Relaxed structures from a DFT study of interstitial N in Ta2O5 (C2/c)

They can include metastable forms and reference structures, such as a clean host or a free molecule. Learned potentials proposed many of the starting structures, and made any amorphous part.

A periodic cell (NO120Ta48, charge +5), relaxed in r2SCAN with forces of up to 0.19 eV/Å left:
169
Lattice="-12.8228 0 -0.0563 -3.7247 7.3006 -10.7666 -3.7247 -7.3006 -10.7666" pbc="T T T"
O -7.765 0.507 -20.191
Ta -18.724 0.82 -19.959
O -10.56 -0.449 -19.505
O -13.048 0.253 -19.076
O -16.07 -0.211 -18.83
O -12.081 -2.111 -18.196
O -18.579 0.363 -18.167
Ta -16.552 1.344 -17.706
O -14.81 1.987 -17.621
Ta -10.231 -1.303 -17.537
O -8.472 -0.548 -17.509
Ta -13.014 1.218 -17.515
Ta -6.75 -1.363 -17.338
O -17.675 2.811 -16.952
O -17.66 -2.076 -16.92
O -11.237 0.308 -16.9
O -13.781 -0.253 -16.434
O -7.314 2.147 -16.425
O -7.412 -2.821 -16.32
O -16.589 0.368 -16.128
O -10.21 2.695 -16.089
O -10.197 -2.205 -15.955
O -12.698 2.053 -15.554
O -12.747 -2.771 -15.513
O -6.325 -0.357 -15.528
Ta -17.24 -1.102 -15.079
Ta -10.854 1.206 -14.96
Ta -11 -3.686 -14.897
O -15.513 -1.903 -14.917
Ta -13.747 -1.164 -14.85
O -9.081 0.496 -14.874
O -15.472 2.869 -14.879
Ta -17.189 3.604 -14.919
O -9.21 -4.464 -14.801
Ta -7.322 1.222 -14.794
Ta -13.674 3.601 -14.824
Ta -7.49 -3.783 -14.708
O -5.453 -2.746 -14.253
O -11.885 -0.353 -14.21
O -5.482 2.102 -14.219
O -11.91 4.515 -14.206
O -14.455 5.103 -13.757
O -14.398 0.297 -13.702
O -7.98 2.722 -13.684
O -14.461 -4.639 -13.597
O -7.976 -2.202 -13.649
O -17.305 -0.258 -13.443
O -10.869 2.154 -13.379
O -17.278 4.599 -13.375
O -17.313 -5.148 -13.325
O -10.942 -2.724 -13.328
O -13.416 -2.038 -12.896
O -6.985 0.34 -12.859
O -6.965 -4.492 -12.784
O -13.38 2.784 -12.844
O -6.996 5.254 -12.778
Ta -5.14 -3.448 -12.557
Ta -11.513 -1.133 -12.28
Ta -11.538 3.642 -12.258
Ta -11.595 -6.121 -12.242
Ta -14.34 -3.479 -12.175
O -16.194 -2.899 -12.239
O -9.75 -0.483 -12.168
Ta -5.148 1.241 -12.244
O -16.197 1.948 -12.222
O -9.772 4.371 -12.156
Ta -14.431 5.996 -12.174
Ta -5.132 6.099 -12.206
O -9.816 -5.366 -12.074
Ta -7.973 -1.196 -12.083
Ta -14.419 1.256 -12.119
Ta -7.998 3.651 -12.088
Ta -8.037 -6.007 -11.956
O -12.755 -4.59 -11.484
O -6.14 -2.125 -11.498
O -12.569 0.35 -11.526
O -6.159 2.787 -11.502
O -12.578 5.202 -11.503
O -8.667 -2.714 -10.978
O -15.08 -0.257 -11.011
O -8.67 2.154 -10.974
O -15.088 4.547 -11.005
O -8.602 7.045 -10.896
O -15.55 -5.001 -10.817
O -11.605 -7.063 -10.661
O -11.626 -2.175 -10.723
O -5.166 0.276 -10.682
O -11.557 2.701 -10.673
O -5.178 5.158 -10.624
O -4.769 -4.262 -10.388
O -14.146 -2.797 -10.196
O -7.66 -0.358 -10.155
O -14.075 2.08 -10.151
O -14.109 6.866 -10.188
O -7.525 -5.17 -10.107
O -7.67 4.496 -10.118
N -3.612 -4.471 -9.972
Ta -12.264 -3.626 -9.619
Ta -12.23 1.205 -9.569
Ta -12.202 5.986 -9.574
Ta -5.938 -6.301 -9.452
O -10.491 -4.35 -9.504
O -4.041 -1.883 -9.469
Ta -5.828 -1.199 -9.532
O -10.463 0.479 -9.488
Ta -5.821 3.611 -9.532
O -10.461 5.278 -9.461
Ta -8.712 -3.606 -9.372
Ta -15.097 -1.168 -9.416
Ta -8.689 1.195 -9.399
O -4.048 2.92 -9.435
Ta -15.095 3.613 -9.41
Ta -8.703 5.977 -9.367
O -13.465 -5.209 -8.848
O -3.307 -4.398 -8.773
O -6.837 -2.768 -8.809
O -13.253 -0.362 -8.815
O -6.853 2.076 -8.806
O -13.254 4.507 -8.825
O -9.361 -2.143 -8.294
O -9.373 2.682 -8.274
O -2.917 5.175 -8.257
O -2.941 0.286 -8.226
O -5.823 -5.165 -8.003
O -12.291 -2.732 -8.017
O -5.823 -0.256 -7.961
O -12.252 2.143 -7.978
O -5.844 4.544 -7.934
O -8.313 -4.519 -7.474
O -14.789 -2.137 -7.499
O -8.34 0.338 -7.443
O -14.766 2.783 -7.443
Ta -6.488 -3.629 -6.89
Ta -12.906 -1.192 -6.886
Ta -12.915 3.634 -6.867
O -4.685 -2.943 -6.793
O -11.139 -0.525 -6.771
Ta -6.509 1.245 -6.847
O -11.153 4.365 -6.794
Ta -9.342 -1.192 -6.689
O -4.728 1.937 -6.728
Ta -9.388 3.622 -6.696
Ta -2.958 1.236 -6.643
Ta -2.921 -3.439 -6.351
O -7.5 -2.094 -6.124
O -13.929 0.328 -6.11
O -7.547 2.772 -6.097
O -9.993 -2.741 -5.625
O -3.612 -0.275 -5.518
O -10.058 2.159 -5.544
O -12.958 -2.204 -5.329
O -6.517 0.269 -5.278
O -12.936 2.705 -5.272
O -2.649 -2.741 -4.654
O -9.028 -0.358 -4.75
O -2.624 2.075 -4.676
Ta -7.172 -1.227 -4.177
Ta -13.588 1.197 -4.174
O -11.836 0.461 -4.082
O -5.396 -1.918 -4.04
Ta -10.065 1.168 -3.988
Ta -3.684 -1.089 -3.86
O -1.789 -0.33 -3.353
O -8.242 2.066 -3.38
O -4.324 0.374 -2.819
O -7.182 -0.268 -2.583
O -9.705 0.296 -2.05
O -12.453 -0.511 -1.399
O -2.358 0.444 -0.663

A periodic cell (NO50Ta20, charge +5), relaxed in r2SCAN with forces of up to 0.25 eV/Å left:
71
Lattice="6.4114 -7.3006 0.0282 -7.7548 -2.4335 5.341 -5.068 -7.3006 -5.3974" pbc="T T T"
Ta -0.824 -13.411 -4.083
O -5.478 -6.888 -4.092
Ta -3.747 -11.002 -4.016
Ta -3.75 -6.162 -3.98
O -1.777 -10.041 -3.487
O -1.86 -14.963 -3.379
O -4.3 -9.494 -2.894
O 2.064 -11.948 -2.779
O -7.194 -9.997 -2.594
O -0.798 -12.452 -2.5
O -0.829 -7.594 -2.51
O 3.097 -9.351 -2.065
O -3.248 -11.807 -2.046
O -3.321 -6.979 -2.034
Ta -1.479 -10.721 -1.778
Ta -7.85 -8.486 -1.538
Ta -4.241 -13.397 -1.351
O 0.303 -10.253 -1.35
O -6.098 -7.759 -1.429
Ta -1.504 -6.135 -1.376
O -5.978 -12.588 -1.293
Ta 2.154 -10.796 -1.345
Ta -4.343 -8.513 -1.324
O 0.268 -5.377 -1.35
Ta 1.984 -6.184 -1.11
O -2.433 -14.179 -0.675
O -8.833 -11.808 -0.731
O -2.458 -9.438 -0.66
O 3.925 -6.961 -0.656
O -2.669 -4.61 -0.645
O -5.023 -9.973 -0.218
O 1.381 -7.702 -0.159
O -5.387 -5.234 -0.159
O 1.423 -2.746 -0.192
O -4.924 -14.821 -0.115
O -1.139 -12.001 0.094
O -7.846 -9.315 0.145
O -1.491 -2.175 0.054
O -7.805 -14.331 0.236
O -1.459 -7.057 0.205
N -6.55 -5.429 0.229
O -10.396 -10.085 0.596
O -4.002 -7.621 0.634
O -3.954 -12.424 0.669
O 2.412 -5.252 0.704
O -4.048 -2.889 0.65
O -6.734 -6.463 0.979
Ta -8.522 -10.795 1.146
Ta -2.12 -3.572 1.174
O -6.792 -11.633 1.299
Ta -2.104 -8.547 1.284
Ta -8.946 -6.156 1.29
O -0.407 -4.429 1.265
Ta -5.084 -10.807 1.403
O -0.383 -9.33 1.392
Ta 1.379 -8.63 1.489
Ta -4.582 -6.233 1.837
O -3.169 -10.069 2.001
O -9.625 -7.697 2.043
O -3.044 -5.228 2.064
O -5.684 -9.344 2.491
O 0.701 -7.06 2.502
O -5.611 -4.671 2.466
O -8.537 -5.125 2.734
O -2.216 -7.527 2.847
O -4.638 -2.116 3.339
O -4.655 -6.984 3.506
Ta -2.749 -10.824 3.887
O -0.983 -10.215 4.009
Ta -2.613 -6.029 4.128
Ta -5.639 -3.698 4.079

A periodic cell (NO120Ta48, charge +5), relaxed in r2SCAN with forces of up to 0.12 eV/Å left:
169
Lattice="-12.8228 0 -0.0563 -3.7247 7.3006 -10.7666 -3.7247 -7.3006 -10.7666" pbc="T T T"
O -17.878 -0.284 -20.885
Ta -18.418 1.125 -19.705
O -10.605 -0.417 -19.469
O -13.052 0.285 -19.029
O -16.042 -0.161 -18.729
O -12.09 -2.079 -18.159
O -18.487 0.342 -18.058
Ta -10.215 -1.286 -17.52
O -8.46 -0.501 -17.526
Ta -12.932 1.239 -17.459
Ta -16.374 1.365 -17.501
O -14.687 2.093 -17.489
Ta -6.744 -1.332 -17.294
O -17.656 -2.052 -16.86
O -11.21 0.345 -16.86
O -17.577 2.788 -16.908
O -13.78 -0.221 -16.399
O -7.428 -2.782 -16.281
O -7.289 2.161 -16.33
O -10.186 2.716 -16.081
O -16.499 0.372 -15.96
O -10.197 -2.173 -15.932
O -12.749 -2.733 -15.474
O -6.306 -0.344 -15.46
O -12.687 2.112 -15.5
Ta -17.255 -1.109 -14.997
Ta -11.008 -3.655 -14.862
Ta -10.844 1.28 -14.911
O -15.519 2.94 -14.869
Ta -17.281 3.658 -14.925
O -9.223 -4.442 -14.772
O -15.515 -1.909 -14.848
Ta -13.769 -1.137 -14.819
O -9.09 0.514 -14.827
Ta -13.731 3.641 -14.765
Ta -7.5 -3.769 -14.686
Ta -7.327 1.236 -14.728
O -5.473 -2.753 -14.232
O -11.889 -0.302 -14.189
O -5.48 2.103 -14.151
O -11.926 4.554 -14.16
O -14.404 0.325 -13.666
O -14.449 5.142 -13.651
O -14.468 -4.584 -13.553
O -7.966 -2.19 -13.6
O -8.002 2.728 -13.625
O -17.32 -0.285 -13.352
O -17.323 -5.13 -13.319
O -10.941 -2.673 -13.301
O -10.871 2.212 -13.332
O -17.308 4.609 -13.341
O -13.417 -1.995 -12.854
O -6.987 -4.512 -12.765
O -6.978 0.356 -12.789
O -13.401 2.812 -12.806
O -7.013 5.234 -12.769
Ta -5.165 -3.427 -12.526
Ta -11.499 -1.047 -12.306
Ta -11.616 -6.087 -12.204
O -16.224 -2.915 -12.159
O -9.738 -0.418 -12.162
Ta -5.152 1.268 -12.199
O -16.201 1.962 -12.172
Ta -11.581 3.705 -12.206
Ta -5.189 6.083 -12.195
Ta -8.076 -6.088 -12.079
O -9.84 -5.362 -12.113
Ta -14.347 -3.426 -12.127
Ta -14.426 1.271 -12.072
O -9.798 4.408 -12.109
Ta -14.475 6.081 -12.084
Ta -7.98 -1.173 -12.04
Ta -8.037 3.671 -12.037
O -12.571 0.396 -11.505
O -12.763 -4.538 -11.431
O -6.142 -2.135 -11.442
O -6.171 2.803 -11.447
O -12.614 5.257 -11.438
O -15.073 -0.266 -10.973
O -15.504 -5.208 -10.948
O -8.694 -2.658 -10.936
O -8.685 2.173 -10.926
O -15.119 4.62 -10.934
O -8.644 7.058 -10.866
O -4.84 -4.691 -10.665
O -11.586 -2.067 -10.708
O -11.615 -7.011 -10.611
O -5.152 0.291 -10.629
O -11.585 2.738 -10.642
O -5.201 5.191 -10.581
N -3.839 -5.416 -10.5
O -7.694 -5.14 -10.092
O -14.147 -2.821 -10.141
O -7.658 -0.337 -10.11
O -14.094 2.114 -10.12
O -7.697 4.523 -10.076
O -4.022 -6.451 -9.757
Ta -12.193 -3.487 -9.62
Ta -6.249 -6.16 -9.466
O -10.477 -4.312 -9.48
Ta -5.809 -1.174 -9.493
O -10.473 0.512 -9.453
Ta -12.245 1.229 -9.53
Ta -5.838 3.627 -9.504
Ta -12.268 6.066 -9.519
O -4.051 -1.936 -9.422
Ta -15.122 -1.175 -9.372
Ta -8.695 1.21 -9.351
O -4.063 2.95 -9.402
Ta -15.109 3.644 -9.366
O -10.525 5.333 -9.417
Ta -8.755 -3.493 -9.299
Ta -8.758 5.994 -9.334
O -6.842 -2.747 -8.783
O -13.274 -0.325 -8.807
O -6.859 2.1 -8.761
O -13.283 4.56 -8.773
O -13.14 -5.17 -8.732
O -2.91 -4.639 -8.269
O -9.395 -2.07 -8.229
O -2.974 0.296 -8.213
O -9.378 2.711 -8.235
O -2.944 5.185 -8.197
O -5.795 -5.123 -8.039
O -12.243 -2.647 -7.994
O -12.262 2.182 -7.951
O -5.831 -0.244 -7.914
O -5.85 4.573 -7.903
O -8.282 -4.486 -7.459
O -14.748 -2.089 -7.451
O -8.35 0.374 -7.393
O -14.778 2.805 -7.412
Ta -6.487 -3.552 -6.851
O -4.682 -2.926 -6.781
Ta -12.938 -1.161 -6.844
Ta -6.522 1.265 -6.801
Ta -12.924 3.664 -6.828
Ta -2.928 -3.63 -6.656
O -11.158 -0.445 -6.741
O -4.743 1.967 -6.7
Ta -9.396 3.654 -6.659
O -11.16 4.394 -6.746
Ta -9.395 -1.113 -6.598
Ta -2.978 1.257 -6.631
O -7.498 -2.068 -6.083
O -13.952 0.37 -6.095
O -7.553 2.801 -6.053
O -10.008 -2.672 -5.557
O -3.626 -0.268 -5.527
O -10.066 2.198 -5.498
O -12.927 -2.137 -5.281
O -6.529 0.293 -5.231
O -12.956 2.719 -5.246
O -2.598 -2.793 -4.734
O -9.037 -0.312 -4.704
O -2.65 2.087 -4.656
Ta -13.616 1.202 -4.154
Ta -7.164 -1.212 -4.124
O -5.404 -1.936 -4.044
Ta -3.615 -1.259 -3.98
O -11.848 0.497 -4.047
Ta -10.085 1.212 -3.937
O -1.817 -0.334 -3.357
O -8.254 2.109 -3.34
O -4.332 0.269 -2.858
O -7.207 -0.255 -2.533
O -9.728 0.355 -2.008
O -12.52 -0.471 -1.376
O -2.436 0.427 -0.649

A periodic cell (NO50Ta20, charge +4, atomic moments summing to 0.8 μB), relaxed in r2SCAN with forces of up to 0.46 eV/Å left:
71
Lattice="6.4114 -7.3006 0.0282 -7.7548 -2.4335 5.341 -5.068 -7.3006 -5.3974" pbc="T T T"
Ta -0.638 -13.432 -4.108
Ta -3.621 -10.92 -3.987
O -5.311 -6.809 -4.003
Ta -3.568 -5.971 -4.005
O -1.744 -14.953 -3.427
O -1.8 -10.05 -3.373
O 2.167 -11.799 -2.87
O -4.371 -9.456 -2.907
O -0.758 -12.436 -2.556
O -7.158 -10.022 -2.585
O -0.747 -7.574 -2.53
O -3.281 -11.816 -2.056
O -3.272 -6.917 -2.063
O 3.075 -9.369 -1.916
Ta -1.446 -10.964 -1.462
Ta -7.801 -8.514 -1.477
Ta -4.249 -13.416 -1.411
O -6.023 -12.668 -1.387
Ta -4.198 -8.422 -1.446
O -6.019 -7.83 -1.363
Ta -1.401 -6.071 -1.416
O 0.33 -10.272 -1.302
O 0.391 -5.421 -1.3
Ta 2.06 -11.066 -1.151
Ta 2.191 -5.966 -1.05
O -2.423 -14.251 -0.721
O -8.843 -11.813 -0.731
O -2.593 -9.412 -0.671
O 3.983 -6.94 -0.692
O -2.429 -4.533 -0.706
O -4.937 -14.897 -0.269
O 1.507 -7.63 -0.257
O -4.938 -5.276 -0.173
O 1.473 -2.686 -0.17
O -7.836 -14.348 0.105
O -1.46 -11.899 0.135
O -7.836 -9.457 0.116
O -1.675 -7.1 0.126
O -1.417 -2.161 0.148
O -5.114 -9.777 0.17
O -3.959 -12.593 0.591
O -10.329 -10.046 0.656
O 2.466 -5.213 0.68
O -3.936 -2.835 0.653
O -4.301 -7.852 0.868
N -5.264 -8.781 1.068
Ta -8.48 -10.959 1.23
Ta -8.44 -6.14 1.195
Ta -2.05 -3.671 1.235
O -6.693 -11.676 1.343
O -0.266 -9.269 1.34
Ta -2.007 -8.644 1.282
O -0.295 -4.402 1.308
Ta 1.539 -8.534 1.374
O -6.708 -6.787 1.419
Ta -4.865 -11.352 1.605
Ta -5.031 -5.824 1.63
O -3.159 -10.145 1.985
O -9.498 -7.662 1.978
O -3.137 -5.223 1.995
O -5.509 -9.251 2.264
O 0.785 -7.017 2.399
O -5.744 -4.388 2.504
O -2.151 -7.596 2.791
O -8.589 -5.123 2.756
O -4.59 -2.05 3.33
O -4.66 -6.893 3.364
Ta -2.716 -6.061 3.939
Ta -2.696 -10.928 3.953
O -0.975 -10.166 4.08
Ta -5.588 -3.5 4.211

A periodic cell (NO50Ta20, charge +4, atomic moments summing to 0.8 μB), relaxed in r2SCAN with forces of up to 0.43 eV/Å left:
71
Lattice="6.4114 -7.3006 0.0282 -7.7548 -2.4335 5.341 -5.068 -7.3006 -5.3974" pbc="T T T"
Ta -0.58 -13.397 -4.236
O -5.314 -6.852 -4.084
Ta -3.726 -10.785 -3.953
Ta -3.534 -6.148 -3.813
O -1.799 -10.078 -3.367
O -1.851 -14.867 -3.321
O -4.336 -9.328 -2.879
O 2.05 -11.905 -2.843
O -7.128 -10.091 -2.589
O -1.03 -12.567 -2.519
O -0.82 -7.56 -2.531
Ta -2.978 -13.444 -2.339
O -3.382 -11.631 -2.042
O 3.104 -9.371 -2.018
O -3.308 -6.909 -2.008
Ta -7.776 -8.714 -1.469
Ta -1.471 -10.8 -1.424
O -6.105 -7.776 -1.376
Ta -1.398 -6.088 -1.393
Ta 2.113 -10.944 -1.283
O 0.322 -10.256 -1.325
O 0.333 -5.297 -1.276
Ta -4.358 -8.486 -1.202
Ta 2.059 -6.04 -1.092
O -5.991 -12.761 -0.901
O -2.422 -14.354 -0.736
O -8.824 -11.783 -0.726
O -2.472 -9.329 -0.689
O -2.477 -4.535 -0.721
O 3.97 -6.935 -0.584
N -5.006 -13.38 -0.293
O -4.994 -9.988 -0.15
O 1.448 -7.629 -0.159
O -4.979 -5.154 -0.172
O 1.475 -2.695 -0.206
O -5.142 -14.675 -0.082
O -1.673 -11.929 0.063
O -1.44 -2.174 0.117
O -7.9 -14.252 0.211
O -7.803 -9.472 0.181
O -1.44 -7.016 0.188
O -4.323 -12.689 0.649
O -10.364 -10.025 0.584
O -3.948 -2.82 0.647
O -3.954 -7.635 0.7
O 2.317 -5.288 0.92
Ta -8.529 -10.983 1.235
Ta -8.469 -6.15 1.182
Ta -2.106 -3.713 1.166
O -0.421 -9.361 1.279
Ta -2.144 -8.491 1.301
O -6.741 -6.814 1.344
O -0.345 -4.376 1.329
O -6.778 -11.65 1.431
Ta 1.324 -8.69 1.377
Ta -4.967 -6.055 1.409
Ta -5.085 -10.781 1.536
O -9.543 -7.645 1.945
O -3.19 -10.051 2.007
O -3.104 -5.239 2.03
O 0.671 -7.103 2.407
O -5.629 -4.579 2.5
O -5.714 -9.34 2.577
O -8.578 -5.124 2.712
O -2.058 -7.553 2.89
O -4.605 -2.089 3.292
O -4.582 -6.944 3.491
Ta -2.773 -10.962 3.901
Ta -2.846 -6.072 3.921
O -1.02 -10.218 3.993
Ta -5.659 -3.605 4.07

A periodic cell (NO50Ta20, charge +5), relaxed in HSE06 with forces of up to 0.29 eV/Å left:
71
Lattice="6.4114 -7.3006 0.0282 -7.7548 -2.4335 5.341 -5.068 -7.3006 -5.3974" pbc="T T T"
Ta -0.537 -13.394 -4.267
O -5.269 -6.817 -4.116
Ta -3.729 -10.765 -3.929
Ta -3.491 -6.204 -3.716
O -1.795 -14.872 -3.342
O -1.794 -10.061 -3.349
O 2.079 -11.905 -2.854
O -4.321 -9.329 -2.854
O -0.996 -12.559 -2.563
O -7.143 -10.093 -2.613
O -0.841 -7.531 -2.554
Ta -2.888 -13.459 -2.387
O -3.352 -11.661 -2.067
O 3.094 -9.358 -2.043
O -3.306 -6.933 -1.988
Ta -7.769 -8.727 -1.482
Ta -1.467 -10.804 -1.434
O -6.092 -7.82 -1.356
Ta -1.377 -6.087 -1.378
Ta 2.118 -10.947 -1.3
O 0.324 -10.285 -1.324
O 0.335 -5.303 -1.238
Ta -4.37 -8.548 -1.147
Ta 2.028 -6.078 -0.994
O -5.944 -12.74 -0.87
O -2.42 -14.362 -0.762
O -8.828 -11.79 -0.712
O -2.46 -9.348 -0.665
O -2.482 -4.549 -0.728
O 3.977 -6.934 -0.584
O -4.987 -5.151 -0.203
O 1.486 -2.685 -0.179
O -5.16 -14.594 -0.118
N -5.191 -13.358 -0.127
O -4.98 -10.017 -0.12
O 1.437 -7.651 -0.148
O -1.703 -11.963 0.028
O -1.46 -2.188 0.082
O -7.877 -14.244 0.18
O -7.808 -9.481 0.159
O -1.44 -7.02 0.182
O -4.377 -12.708 0.598
O -10.365 -10.007 0.567
O -3.956 -2.822 0.624
O -3.952 -7.627 0.696
O 2.327 -5.281 0.897
Ta -8.523 -10.978 1.23
Ta -8.441 -6.164 1.166
Ta -2.105 -3.706 1.15
O -0.417 -9.34 1.296
Ta -2.139 -8.474 1.307
O -6.731 -6.805 1.335
O -0.347 -4.342 1.334
Ta 1.327 -8.715 1.411
Ta -4.968 -6.026 1.367
O -6.776 -11.616 1.452
Ta -5.113 -10.694 1.623
O -9.543 -7.638 1.932
O -3.2 -10.018 2.034
O -3.122 -5.236 2.014
O 0.737 -7.106 2.411
O -5.619 -4.591 2.506
O -5.742 -9.276 2.595
O -8.595 -5.122 2.672
O -2.055 -7.517 2.873
O -4.605 -2.107 3.281
O -4.625 -6.945 3.481
Ta -2.758 -10.978 3.879
Ta -2.99 -6.117 3.881
O -1.016 -10.246 3.98
Ta -5.661 -3.623 4.075

A periodic cell (NO50Ta20, charge +4, net moment 1 μB), relaxed in HSE06 with forces of up to 0.10 eV/Å left:
71
Lattice="6.4114 -7.3006 0.0282 -7.7548 -2.4335 5.341 -5.068 -7.3006 -5.3974" pbc="T T T"
Ta -0.816 -13.514 -4.043
Ta -3.535 -10.885 -4.003
O -5.395 -6.855 -4.045
Ta -3.565 -6.433 -3.781
O -1.752 -10.078 -3.364
O -1.802 -14.953 -3.329
O 1.775 -11.831 -3.264
O -4.237 -9.421 -2.881
O -7.195 -9.989 -2.613
O -0.867 -7.518 -2.601
O -0.813 -12.466 -2.536
O -3.284 -11.799 -2.049
O 3.131 -9.43 -2.01
O -3.38 -6.928 -1.973
O -6.076 -12.664 -1.401
Ta -1.397 -10.945 -1.414
Ta -7.875 -8.544 -1.445
O -6.106 -7.855 -1.351
Ta -1.369 -6.025 -1.428
Ta -4.236 -13.226 -1.289
O 0.373 -10.258 -1.331
O 0.377 -5.36 -1.321
Ta -4.363 -8.625 -1.22
Ta 2.181 -6.028 -1.225
Ta 2.15 -10.812 -1.021
O -2.625 -14.334 -0.665
O -8.844 -11.867 -0.721
O -2.468 -9.415 -0.683
O -2.452 -4.488 -0.701
O 4.04 -6.88 -0.649
O -4.998 -10.08 -0.17
O -4.942 -5.182 -0.246
O 1.473 -2.717 -0.199
O 1.513 -7.487 -0.056
O -5.308 -14.712 0.055
O -1.495 -11.954 0.107
O -7.887 -9.503 0.105
O -1.471 -7.008 0.118
O -1.449 -2.106 0.113
O -7.451 -14.166 0.371
O -10.384 -10.117 0.559
O -3.981 -7.676 0.649
O -4.001 -2.747 0.628
O -3.98 -12.508 0.659
O 2.648 -5.125 0.665
N -6.223 -14.066 0.812
Ta -8.464 -10.997 1.224
Ta -2.127 -8.501 1.208
O -6.816 -6.829 1.25
Ta -8.607 -6.106 1.228
Ta -1.95 -3.593 1.2
O -0.362 -9.223 1.293
Ta -5.075 -6.162 1.314
O -0.247 -4.336 1.344
O -6.722 -11.631 1.4
Ta -4.948 -10.931 1.486
Ta 1.337 -8.447 1.498
O -3.127 -10.073 2.007
O -9.701 -7.641 1.999
O -3.052 -5.175 1.955
O -5.595 -4.631 2.424
O -5.601 -9.443 2.565
O 0.721 -7.033 2.623
O -2.123 -7.587 2.825
O -8.548 -5.139 2.775
O -4.591 -6.925 3.307
O -4.631 -2.117 3.306
Ta -2.77 -5.946 3.654
Ta -2.714 -10.875 3.888
O -0.952 -10.258 3.982
Ta -5.596 -3.699 3.992

A periodic cell (NO50Ta20, charge +5), relaxed in DD-RSH-CAM with forces of up to 0.37 eV/Å left:
71
Lattice="6.4114 -7.3006 0.0282 -7.7548 -2.4335 5.341 -5.068 -7.3006 -5.3974" pbc="T T T"
Ta -0.534 -13.394 -4.274
O -5.262 -6.789 -4.112
Ta -3.727 -10.766 -3.923
Ta -3.485 -6.2 -3.713
O -1.787 -14.864 -3.332
O -1.788 -10.05 -3.34
O 2.101 -11.911 -2.833
O -4.303 -9.344 -2.834
O -1.004 -12.561 -2.579
O -7.158 -10.083 -2.638
O -0.857 -7.518 -2.572
Ta -2.868 -13.463 -2.378
O -3.331 -11.661 -2.092
O 3.089 -9.36 -2.05
O -3.305 -6.939 -1.998
Ta -7.766 -8.736 -1.493
Ta -1.47 -10.801 -1.443
O -6.086 -7.856 -1.355
Ta -1.382 -6.093 -1.382
Ta 2.12 -10.948 -1.294
O 0.323 -10.314 -1.326
O 0.334 -5.338 -1.229
Ta -4.363 -8.554 -1.141
Ta 2.028 -6.087 -0.978
O -2.403 -14.375 -0.768
O -5.948 -12.757 -0.848
O -8.834 -11.8 -0.703
O -2.458 -9.36 -0.652
O -2.484 -4.558 -0.723
O 3.98 -6.94 -0.572
O -4.973 -5.14 -0.186
O 1.501 -2.674 -0.16
O -5.157 -14.577 -0.093
N -5.2 -13.356 -0.111
O -4.967 -10.003 -0.095
O 1.452 -7.651 -0.132
O -1.722 -11.981 -0.004
O -7.82 -9.496 0.136
O -1.48 -2.202 0.055
O -7.887 -14.256 0.166
O -1.455 -7.031 0.164
O -4.393 -12.701 0.597
O -10.366 -9.999 0.561
O -3.959 -2.816 0.616
O -3.951 -7.619 0.689
O 2.326 -5.277 0.891
Ta -2.111 -3.705 1.139
Ta -8.53 -10.971 1.225
Ta -8.444 -6.16 1.156
O -0.418 -9.309 1.302
Ta -2.144 -8.467 1.307
O -6.733 -6.774 1.329
O -0.351 -4.308 1.323
Ta 1.327 -8.713 1.418
Ta -4.965 -6.021 1.369
O -6.783 -11.584 1.455
Ta -5.118 -10.688 1.634
O -9.543 -7.631 1.929
O -3.127 -5.231 2.019
O -3.204 -10 2.051
O 0.768 -7.105 2.411
O -5.605 -4.603 2.523
O -5.729 -9.282 2.617
O -8.615 -5.111 2.644
O -2.07 -7.5 2.858
O -4.606 -2.117 3.275
O -4.626 -6.949 3.48
Ta -2.762 -10.983 3.867
Ta -3.005 -6.122 3.879
O -1.017 -10.282 3.977
Ta -5.658 -3.631 4.08

A periodic cell (NO50Ta20, charge +4, net moment 1 μB), relaxed in DD-RSH-CAM with forces of up to 0.25 eV/Å left:
71
Lattice="6.4114 -7.3006 0.0282 -7.7548 -2.4335 5.341 -5.068 -7.3006 -5.3974" pbc="T T T"
Ta -0.811 -13.509 -4.043
Ta -3.523 -10.879 -3.992
O -5.396 -6.85 -4.04
Ta -3.571 -6.432 -3.783
O -1.748 -10.07 -3.358
O -1.799 -14.935 -3.317
O 1.773 -11.834 -3.273
O -4.221 -9.434 -2.86
O -7.209 -9.976 -2.634
O -0.883 -7.508 -2.624
O -0.817 -12.457 -2.548
O -3.283 -11.809 -2.057
O 3.126 -9.439 -2.017
O -3.389 -6.935 -1.987
Ta -7.881 -8.55 -1.458
O -6.07 -12.685 -1.403
Ta -1.4 -10.952 -1.422
Ta -1.37 -6.028 -1.437
Ta -4.232 -13.226 -1.289
O 0.372 -10.29 -1.324
O -6.109 -7.891 -1.347
O 0.378 -5.393 -1.322
Ta -4.362 -8.632 -1.213
Ta 2.189 -6.034 -1.214
Ta 2.153 -10.813 -1.016
O -2.631 -14.338 -0.656
O -8.842 -11.872 -0.719
O -2.467 -9.427 -0.673
O -2.453 -4.493 -0.692
O 4.044 -6.885 -0.639
O -4.925 -5.168 -0.213
O 1.494 -2.708 -0.179
O -4.982 -10.072 -0.148
O 1.53 -7.475 -0.036
O -5.316 -14.701 0.067
O -1.514 -11.965 0.088
O -7.906 -9.511 0.084
O -1.493 -7.019 0.091
O -1.463 -2.116 0.095
O -7.437 -14.17 0.374
O -10.391 -10.108 0.555
O -3.986 -7.67 0.64
O -4.004 -2.735 0.615
O -3.986 -12.506 0.652
O 2.657 -5.12 0.658
N -6.219 -14.069 0.811
Ta -8.465 -10.992 1.213
Ta -2.135 -8.498 1.196
Ta -8.618 -6.101 1.217
Ta -1.945 -3.588 1.195
O -0.363 -9.183 1.294
O -6.82 -6.798 1.25
Ta -5.078 -6.162 1.326
O -0.241 -4.302 1.341
O -6.724 -11.609 1.397
Ta -4.948 -10.931 1.496
Ta 1.342 -8.437 1.504
O -3.128 -10.066 2.017
O -9.709 -7.638 2.006
O -3.039 -5.164 1.973
O -5.578 -4.644 2.448
O -5.583 -9.455 2.588
O 0.736 -7.035 2.634
O -2.136 -7.572 2.799
O -8.57 -5.132 2.754
O -4.584 -6.932 3.306
O -4.634 -2.122 3.297
Ta -2.765 -5.948 3.654
Ta -2.717 -10.882 3.882
O -0.952 -10.295 3.975
Ta -5.59 -3.702 4.003
